First-principles data

Compound, Space group, Functional, Result
MgGa2Al2, C2/c, r2SCAN, CIELAB lightness 95; a* 0.00; yellowness (b*) 0.00; C*ab 0.00
Sr₂Ac₂S₅, Cmce, r2SCAN+rVV10, volume per atom 27 Å³/atom
RbHg₂InF₈, P-1, r2SCAN, E_hull 64 meV per atom; E_coh 3.14 eV atom⁻¹; density 6.17 g cm⁻³; SOC-corrected formation energy -2.201 eV atom⁻¹
K₃Ba₂PaS₆, C2/m, r2SCAN+rVV10, "m*h,a 1.6 m0; hole effective mass along [010] 1.9 m0; out-of-plane hole effective mass (⊥ ab) 11 m0"
Cs(O2)4, C2/m, r2SCAN, 5p orbital population per Cs atom (occupied states) 6.0; mean energy of the filled cesium 5p states measured from the Fermi level -8.57 eV; 2p orbital population per O atom (occupied states) 3.9; mean energy of the filled oxygen 2p states measured from the Fermi level -6.39 eV
Sr₃UO₂(TeO₃)₄, C2/c, r2SCAN, elastic stiffness constant C44 25.6 GPa; elastic stiffness constant C55 17.2 GPa; elastic stiffness constant C66 27.7 GPa; elastic stiffness constant C15 -12.7 GPa; elastic stiffness constant C25 -4.5 GPa; elastic stiffness constant C35 -6.3 GPa
MgMn4Sn6, I-42m, r2SCAN, calculated bandgap energy 0.0 eV
C₁₀H₁₄B₂Cl₄N₂O₄Pt, P-1, r2SCAN+rVV10, Bader volume averaged over Cl sites 28.8 Å3
MgNiGa₄O₈, R3m, HSE06, largest magnitude of the magnetisation integrated over one Ni-centred atomic sphere 1.70 Bohr magnetons
La₈Ag₂Al, C2/m, r2SCAN, elastic stiffness constant C11 64.7 GPa; elastic stiffness constant C12 24.7 GPa; elastic stiffness constant C13 20.7 GPa; elastic stiffness constant C22 58.4 GPa; elastic stiffness constant C23 29.7 GPa; elastic stiffness constant C33 66.4 GPa
CaRh₂Si, P6₃/mmc, r2SCAN, 4d orbital population per Rh atom (occupied states) 8.6; mean energy of the filled rhodium 4d states measured from the Fermi level -2.52 eV; 3p orbital population per Si atom (occupied states) 2.8; mean energy of the filled silicon 3p states measured from the Fermi level -3.98 eV
CrNi₅P, P4/mmm, r2SCAN, magnetic moment per atom 0.5 Bohr magnetons per atom
TiTaMn₂, P4/mmm, r2SCAN, density of states at the Fermi energy including spin-orbit interaction 0.50 per eV per atom; cohesive energy including spin-orbit coupling 4.78 eV atom⁻¹
BaCaCdP₂, Cmc2₁, r2SCAN + spin-orbit coupling, valence-band spin splitting Δv 20 meV; coefficient α of the SOC-induced valence-band spin splitting 0.56 eV Å; energy separation of the spin-split conduction bands 0.00 meV
BaPd₃Si₂, C2/m, r2SCAN, elastic stiffness constant C44 37.0 GPa; elastic stiffness constant C55 46.4 GPa; elastic stiffness constant C66 52.9 GPa; elastic stiffness constant C15 -6.8 GPa; elastic stiffness constant C25 0.8 GPa; elastic stiffness constant C35 8.8 GPa
SrNiF5, P212121, r2SCAN+U, Vzz(Sr) 2.76 ×10²¹ V/m²; asymmetry parameter of the electric field gradient at Sr 0.82; size of the Sr NMR quadrupolar coupling CQ 20.3 MHz; highest Sr NQR frequency 3.20 MHz; Vzz(Ni) -10.5 ×10²¹ V/m²; asymmetry parameter of the electric field gradient at Ni 0.24